Simulation summary

Task: estimate the PBE result for wurtzite InAs (-3% (0001) biaxial strain).
Answer: lattice strain perpendicular to the (0001) planes 1.638 %

Task: estimate the PBE result for corundum-type In<sub>2</sub>O<sub>3</sub> (R-3c) (+1% (0001) biaxial strain).
Answer: lattice strain perpendicular to the (0001) planes -0.981 %

Q: What does PBE give for CrMoN<sub>2</sub> (P-3m1) (+3% (0001) biaxial strain) (remark: doubtful)?
A: The lattice strain perpendicular to the (0001) planes is -1.555 %.

Q: What does PBEsol give for WN (P6<sub>3</sub>/mmc) (+1.5% (0001) biaxial strain)?
A: The lattice strain perpendicular to the (0001) planes is -0.876 %.

Task: estimate the PBEsol result for CuAlAsCl (R3m) (-1.2% (0001) biaxial strain).
Answer: lattice strain perpendicular to the (0001) planes 0.827 %

Q: What does PBEsol give for HfZr2N3 (P-3m1) (-1% biaxial strain in the (0001) plane)?
A: The lattice strain perpendicular to the (0001) planes is 0.852 %.

Task: estimate the PBE+D3(BJ) result for HfPd<sub>2</sub>Te<sub>4</sub>Se<sub>2</sub> (P3m1) (-0.8% (0001) biaxial strain).
Answer: lattice strain perpendicular to the (0001) planes 0.778 %

Q: What does PBEsol give for Zr3CN2 (P-3m1) (-2% biaxial strain in the (0001) plane)?
A: The lattice strain perpendicular to the (0001) planes is 1.486 %.

Q: What does PBE give for Pd6GeSi2 (P-6) (+1.5% biaxial strain in the (0001) plane)?
A: The lattice strain perpendicular to the (0001) planes is -2.552 %.

Task: estimate the PBEsol result for LaIr<sub>3</sub>GeSi (P6/mmm) (-3% (0001) biaxial strain).
Answer: lattice strain perpendicular to the (0001) planes 2.171 %

Task: estimate the PBEsol result for SiO2 (P6222) (-1.5% biaxial strain in the (0001) plane).
Answer: lattice strain perpendicular to the (0001) planes 1.768 %

Task: estimate the PBEsol result for ZnSiO<sub>3</sub> (R32) (+1% (0001) biaxial strain).
Answer: lattice strain perpendicular to the (0001) planes -0.533 %

Task: estimate the PBE result for Au5Ag2 (R-3m) (-1.5% biaxial strain in the (0001) plane).
Answer: lattice strain perpendicular to the (0001) planes 1.590 %

Q: What does rev-vdW-DF2 give for WMoSe4 (P-6m2) (+2% biaxial strain in the (0001) plane)?
A: The lattice strain perpendicular to the (0001) planes is -0.929 %.

Task: estimate the PBEsol result for PtFe (R-3m) (-1% biaxial strain in the (0001) plane) (remark: not the ground state).
Answer: lattice strain perpendicular to the (0001) planes 0.560 %

Task: estimate the PBEsol result for PbSi<sub>3</sub>Ge<sub>4</sub> (P3m1) (-4.5% (0001) biaxial strain).
Answer: lattice strain perpendicular to the (0001) planes 3.460 %